Computed values

fully H-terminated Si(110) surface dosed with a further 6.4 H atoms per nm², recoil ejection of H from the surface, T = 0 K, cell area A = 1.25 nm², E_recoil = 4.058 eV, outward and ⊥ surface, outermost H bound to 1 surface Si, single trajectory by r2SCAN molecular dynamics -> potential energy gain after 2.03 fs 1.13 eV, potential energy gain after 4.65 fs 2.62 eV, potential energy gain after 8.53 fs 3.35 eV, potential energy gain after 13.98 fs 3.64 eV